Si (space group Fd-3m), Ta on Si's site at the Frank partial of interstitial type, Burgers vector 1/3⟨111⟩, line along ⟨110⟩, fault plane (111), core structure: 5/7 ring, with every atom fourfold, one defect per 15.4 Å of line by r2SCAN => distance from Ta to its nearest atom (at the core, charge 0) 2.43 Å, Löwdin charge of Ta (at the core, charge 0) 0.50 e, Hirshfeld moment of Ta (at the core, charge 0) 0.58 μB, distance of its best site from the core's centre (charge 0) 2.6 Å, excess Voronoi volume of its best site in the clean core (charge 0) 4.7 %